Computed values

| crystal | symmetry | case | functional | net spin moment of the cell [μB] | largest spin moment on one atom [μB] |
|---|---|---|---|---|---|
| Cs3Rb2CuSb2 | R-3m | neutral antimony vacancy defect (Vac_Sb), 32-atom cell | r2SCAN | 1 | 0.063 |